A Ge atom (bonded to 1 Si at 2.41 Å and 2 Ge at 2.46 to 2.53 Å; 2.0 Å from the defect's centre; 2.0 Å into the Si0.5Ge0.5 from the interface) at a Si vacancy (charge -1; spin moment 1 μB; 0.7 Å into the Si0.5Ge0.5 from the interface) in a stack of pseudomorphic Si0.5Ge0.5/Si(001) was studied in r²SCAN ΔSCF on HSE06 geometries (remark: atoms' shifts narrowly missed their lab check; one small model of the interface; the mean of any spin-split line), where its ΔEB(Ge 2p) relative to the same atom in the defect-free system equals -0.81 eV.

Within HSE06 ΔSCF, a Ge atom (bonded to 1 O at 1.76 Å and 3 Ge at 2.52 to 2.67 Å; 1.4 Å from the defect's centre; 1.4 Å into the Ge from the interface) at an O vacancy (charge 0; 0.9 Å into the Ge from the interface) in a stack of GeO2-on-germanium system with (001) substrate orientation (remark: atoms' shifts narrowly missed their lab check; one small model of the interface) is found to have a ΔEB(Ge 2p) relative to the same atom in the defect-free system of -0.31 eV.